Calculated properties

GGA-PBEsol predicts that a (010)-cut slab of Cs₂HOCl (~9 Å thick, indexed on the ordered crystal's axes, outermost Cs replaced by Rb) has an electron affinity of 1.4 eV. HSE gives lead tin telluride (PbSnTe₂) in R3̄m, #166 a calculated smallest direct gap of 0.687 eV. HISS gives NbMo3C2N2 in P-6m2 a density of states within about 0.4 eV of the Fermi level of 0.185 states/eV per atom. PET-OMat-S (machine-learned potential) gives a substitutional Ge impurity at the As site in CdSnPAs in I2₁2₁2₁, #24 (1/10 substitution) a substitution energy of 0.9 eV. MS-B86bl predicts that rubidium silver oxide (RbAgO₂) in C2/c, #15 (remark: doubtful: it includes the strain energy of another functional's geometry) has a formation energy of -0.6 eV per atom. GGA-PBEsol gives the (001) surface plane of ScTiIr intermetallic in Pnma, #62 (thickness t = 7.7 Å) a surface energy of 1.8 J/m². WC predicts that the (100) surface plane of Ag₂TeI₄ in I4/m, #87 (thickness t = 16.0 Å) (remark: doubtful: it includes the strain energy of another functional's geometry) has a surface energy of 0.3 J/m². r²SCAN+rVV10 gives the (010) surface of IrSbS in Pca21 (6.0 Å film) a surface energy of 1.8 J/m². GGA-PBEsol predicts that the (100) surface of Cs3VO2S2 in Imm2 (6.5 Å film) has an ionization energy of 3.9 eV. r²SCAN gives cobalt nickel silicide (CoNi₂Si₃) in P2₁/m, #11 a density of states within about 0.4 eV of the Fermi level of 0.244 states/eV per atom. r²SCAN predicts that a substitutional Sc impurity at the Ag site in 3R-silver indium oxide (1/7 substitution) has a substitution energy of -2.5 eV. vdW-DF-cx predicts that the (11-20) surface of YPt2Al in P63/mmc (10.8 Å film) has a work function of 3.7 eV. N12 predicts that a neutral B interstitial defect in CrPd₁₄Ga intermetallic in P4/mmm, #123 (supercell of 32 atoms) (remark: doubtful: the run may have ended in a false, metastable or unconverged electronic or spin state) has a density of states within about 0.4 eV of the Fermi level of 1.242 states/eV per atom, a net spin moment of the cell of 0.003 μB and a largest spin moment on one atom of 0.000 μB. WC gives the (100) surface plane of cesium silver chloride (CsAgCl₂) in P4/nmm, #129 (thickness t = 12.4 Å) an ionization energy of 5.2 eV. r²SCAN gives a neutral S monovacancy (site 1 of 3) in CdZn₅S₃Se₃ in R3, #146 (relative to the pure elements, supercell of 24 atoms) a formation energy of 4.0 eV. r²SCAN predicts that a neutral Mg-on-Zn antisite defect in a sheet of MgZnBi intermetallic (relative to the pure elements, supercell of 24 atoms) has a formation energy of -0.1 eV.